DFT results

With r²SCAN, we obtain for YbTlS2 (R-3m, rhombohedral) (at 300 K) a lattice thermal conductivity (a) of 2.2 W/(m K), a lattice thermal conductivity (b) of 2.2 W/(m K) and a lattice thermal conductivity (c) of 0.97 W/(m K).

In the lab, ZnS (hexagonal, P63mc) shows a linear thermal expansion coefficient of 6.5 10⁻⁶/K (in the basal plane) and a linear thermal expansion coefficient of 4.6 10⁻⁶/K (along c). Calculations on ZnS (P3m1) with r²SCAN yield a thermal expansion at 300 K (a) of 6.0 ppm/K, a thermal expansion at 300 K (b) of 6.0 ppm/K and a thermal expansion at 300 K (c) of 7.0 ppm/K.

Calculations on ZnIn2Te2Se2 (P1) with r2SCAN+rVV10 and r2SCAN (remark: signs depend on the cell's orientation) yield a piezoelectric strain coefficient (d31) of -1.9 pC/N, a piezoelectric strain coefficient (d32) of 1.6 pC/N, a piezoelectric strain coefficient (d33) of 0.2 pC/N, a piezoelectric strain coefficient (d34) of 0.4 pC/N, a piezoelectric strain coefficient (d35) of -1.6 pC/N and a piezoelectric strain coefficient (d36) of 6.6 pC/N.

With r2SCAN+rVV10, we obtain for Ba4SiP4 (P-43n, cubic) (at 600 K) a cubic forces at classical thermal displacements percent of harmonic of 29, a four phonon percent of heat carrying phonons scattering of 10 and a tunnelling percent of conductivity of 23.